## β-Ge<sub>3</sub>N<sub>4</sub>, neutral V<sub>N</sub> (site 2 of 2), supercell size: 28 atoms
GGA-PBE results
calculated widest gap near the Fermi level: 0.416 eV
calculated gap between filled and empty levels: 0.000 eV

## CO<sub>2</sub> (No. 152)
HSE results
calculated widest gap near the Fermi level: 8.418 eV
calculated gap between filled and empty levels: 8.418 eV